First-principles data

Calculations on a surface Mo atom (bonded to 10 Mo, and to Br of the adsorbate; level with the adsorbate-free surface's top heavy atom; one of 4 alike) beside reacted TiBr4 (split into Br2Ti (on Mo) and 2 × Br (on Mo)) on adsorbate-free Mo (110) facet (coverage 0.89 per nm²) with PBEsol ΔSCF on r2SCAN+rVV10 geometries (remark: its lab check passed, but had no case like this; other products may be lower) yield an EB(Mo 3d5/2) (EF = 0, calibrated to one experimental line) of 227.71 eV and a Mo 3d5/2 relative binding energy (substrate line set to zero) of -0.18 eV. Calculations on the reaction Al(CH3)3* → Al(CH3)2* + CH3* on Al/Ir-terminated IrAl(110) precovered with 9.8 F per nm² (1.02 nm² cell) with rev-vdW-DF2 (remark: this method missed its lab check on clean surfaces' barriers; the layer has a lower arrangement that the search missed; the surface itself rearranges; the layer rearranges into a higher form than its reference, and a lower one may exist; the search may have missed a lower arrangement of the layer; may include a further rebuilding of the surface; the clean surface was searched harder than the layer; an earlier saddle may be higher; the clean surface's value is doubtful; it binds differently on the clean surface) yield a transition-state energy relative to that on the clean surface, both referenced to the gas phase of -0.60 eV. With hybrid DFT (HSE06), we obtain for the O–Ga complex (O_{i}–Ga_{Si}) in 4H-SiC (P63mc, hexagonal) (in its lowest form at each charge) (remark: not checked against measurements) a lowest eigenvalue of the elastic dipole tensor in charge state +1, with the Fermi level at the VBM (positive for lattice expansion) of 14.5 eV, an intermediate principal double-force moment of the defect (elastic dipole, positive = expansive), charge +1, Fermi level at the top of the valence band of 16.0 eV and an elastic dipole tensor, max. principal value (q = +1, EF at VBM, > 0 for expansion) of 30.8 eV. With r2SCAN+rVV10, we obtain for a shorted capacitor of polar (Pca21) Hf0.5Zr0.5O2 (001) between O-ended IrO2(100) electrodes (8 cation planes thick, ordered alloy, rutile IrO2 strained to fit the film, abrupt single-domain model, polarization counted from cubic fluorite, with 1/2 O removed and 1/2 F added for each outermost cation at its top interface, polarized away from the top interface) (remark: not checked against measurements) an internal electric field along the film normal (positive along the polarization) of -7.1 MV/cm. Calculations on the reactant complex of the gas-phase abstraction Ta(N(CH3)2)5 + OH → Ta(CH3NCH2)(N(CH3)2)4 + H2O (doublet) with r2SCAN-D4//ωB97X-D3(BJ) (remark: not checked against measurements) yield an enthalpy at 298 K with respect to the infinitely separated reactants of -240.2 kJ mol⁻¹. With DFT-PBEsol, we obtain for TiO2 in the rutile structure with Er on 1 of the Ti sites and H on 1 of the interstitial sites in 16 formula units (lowest arrangement found, stress-free, space group P1, the ideal rutile cell's axes a ≤ b, single domain at 0 K and fixed strain) (remark: the same calculation in r2SCAN+rVV10 missed its lab check; the rutile cell can't hold a distortion that may lower it; the cell is polar, so this may be a frozen ferroelectric's response; undoped rutile TiO2 comes out much too soft) a lowest eigenvalue of ε(0) of 174, a middle eigenvalue of ε_static of 240 and a largest eigenvalue of the static dielectric tensor of 331. With transition-state theory on rev-vdW-DF2//r2SCAN+rVV10, we obtain for the reaction CBr4(g) → CBr3* + Br* (dissociative adsorption; CBr3 goes to the P atom and Br to the In atom) at two top atoms that face each other across a trough (bare In and bare P) on clean InP(110) surface (1.47 nm² cell) (remark: r2SCAN+rVV10 missed its lab check on barriers; its electronic state is in doubt) a log10 of the number of barrier crossings per second per free site from the gas at 1 Torr, 400 °C of 1.4, a log10 of the number of barrier crossings per second per free site from the gas at 1 Torr, 550 °C of 1.6, a log10 of the number of barrier crossings per second per free site from the gas at 1 Torr, 700 °C of 1.8, a log10 of the surface reaction rate constant in s⁻¹, starting from the adsorbed state, at 400 °C of 8.4, a log10 of the surface reaction rate constant in s⁻¹, starting from the adsorbed state, at 550 °C of 9.4 and a log10 of the surface reaction rate constant in s⁻¹, starting from the adsorbed state, at 700 °C of 10.1. With HISS, we obtain for interstitial silver near the interface between amorphous Al2O3 and the underlying amorphous InGaZn4O7 (0.1 Å into the amorphous InGaZn4O7 from interface 1, bonded to 4 O at charge +3, bonded to 4 O + 1 Zn at charge +1) (remark: one site in one model; shallow levels aren't counted; includes a wider rearrangement of the stack; the defect moves or rebonds away from this site; its depth differs with its charge) a stable charge state at the a-InGaZn4O7 VBM of 3 e and a stable charge state at the CBM of amorphous InGaZn4O7 of 1 e.